| formula | symmetry | system | functional | remark | result |
|---|---|---|---|---|---|
| Y4Sc2C3 | C2/m | - | HSE06 | without LO-TO splitting | ω_max(Γ) 494 cm⁻¹ |
| Ca2Pd3In | R-3m | - | r²SCAN+D3(BJ)-ATM | - | ΔH_f -0.76 eV/atom |
| rock-salt ScS | Fm-3m | - | LDA | - | density of states within about 0.2 eV of the Fermi energy 0.480 states/eV per atom; average band velocity magnitude at E_F 7.841 10⁵ m/s |
| KHBr2 | R-3m | -1.2% uniaxial strain along [1-100] | PBEsol | - | cell volume per atom 35.8 Å^3/atom |
| Ga3AlSb2As2 | Amm2 | - | LDA | - | E_mix (ref. Ga3AlSb4 and Ga3AlAs4, both Amm2) 32.41 meV per atom; ω_max(Γ) of the simulation cell 346.9 cm⁻¹ |
| Mo2RhCu | Pmmm | - | PBEsol | - | bulk elastic modulus 262 GPa |
| CaAlSbO | P6_3mc | - | HSE06 | - | theoretical band gap 2.00 eV |
| TaGe2 | P6_222 | +0.75% shear strain between [0001] and [1-100] | HSEsol | - | density of states within about 0.2 eV of the Fermi energy 0.306 states/eV per atom; total energy per atom referenced to zero strain 0.339 meV per atom; σ_shear 0.923 GPa |
| Ga4AlP4As | Imm2 | - | WC | doubtful: it includes the strain energy of another functional's geometry | ΔH_f -0.42 eV/atom |
| NaKCl2 | R-3m | - | PBEsol | - | frequency of the lowest Γ-point optical mode (negative values denote imaginary frequencies) 111.8 cm⁻¹ |
| SrIn2PbCl6 | R3 | on the lattice of CaIn2PbCl6 | mBJ | - | theoretical band gap 3.70 eV |
| Ca3AlO4F | I4/mcm | - | PBEsol | without LO-TO splitting | ω_max(Γ) 777 cm⁻¹ |
| Y2CoRh2Ge | C2/m | - | HSE06 | - | theoretical band gap 0.00 eV |
| kesterite Ag2ZnSiS4 | - | - | LDA | - | electron band mass 0.19 mₑ |
| K3AgCl4 | Cmmm | - | optB88-vdW | - | Hill shear modulus 10.51 GPa; Young's modulus (Voigt–Reuss–Hill average) 28.13 GPa; Hill-averaged Poisson ratio 0.338; longitudinal wave velocity of the polycrystalline aggregate 3.946 km s⁻¹; transverse elastic wave velocity in the polycrystal 1.951 km s⁻¹ |
| HgCd2Te3 | Pmn2_1 | on the lattice of PbCd2Te3 | HSE12s | - | theoretical lowest direct band-gap energy E_dir 1.567 eV |
| TaCu2Al | P4mm | - | PBEsol | - | frequency of the lowest Γ-point optical mode (negative values denote imaginary frequencies) 125.1 cm⁻¹; phonon-induced electrical resistivity parallel to the basal plane at 300 K 12.55 micro-ohm cm; c-axis ρ_e-ph at 300 K 15.05 micro-ohm cm; λ_ep 0.294; electronic MFP λ_e (T = 300 K) 9.469 nm |
| Ni5GeSi | P4/mmm | - | r²SCAN+rVV10 | - | ΔH_f -0.33 eV/atom |
| TaNb3B4 | Cm | - | HISS | - | cell volume per atom 11.2 Å^3/atom |
| Sc2SiSe | P4/mmm | - | HISS+SOC | - | theoretical band gap 0.00 eV |
| Hf3Se2 | I4/mmm | +1.5% uniaxial strain along [110] | LDA | - | density of states within about 0.2 eV of the Fermi energy 0.339 states/eV per atom; total energy per atom referenced to zero strain 3.649 meV per atom; σ_uniaxial (tensile > 0) 3.823 GPa |
| CdZn4STe4 | I-4 | - | r²SCAN | - | electron band mass 0.12 mₑ |
| Nb2AsP | Imm2 | - | HSE06 | - | cell volume per atom 16.4 Å^3/atom |
| Y2LuAlO | P4/mmm | - | HSE06 | without LO-TO splitting | ω_max(Γ) 408 cm⁻¹ |